clean (111) surface of rhodium, surface Rh atom (bonded to H and 9 Rh, and to Si of the adsorbate; 0.1 Å above the adsorbate-free surface's top heavy atom; one of 6 alike) beside reacted trisilylamine (split into H3NSi3 (on Rh) and 6 × H (on Rh)), adsorbed at an areal density of 1.01/nm² by r2SCAN ΔSCF on r2SCAN+rVV10 geometries (remark: its lab check passed, but had no case like this; other products may be lower) => Rh 3d5/2 binding energy (referenced to the Fermi level, calibrated to one measured line) 307.12 eV, Rh 3d5/2 chemical shift referenced to the substrate's own Rh 3d5/2 line -0.10 eV, Rh 3d5/2 XPS shift due to initial-state effects, measured from the substrate's own peak -0.40 eV, final-state term of ΔE$_{B}$(Rh 3d5/2) relative to the substrate peak 0.30 eV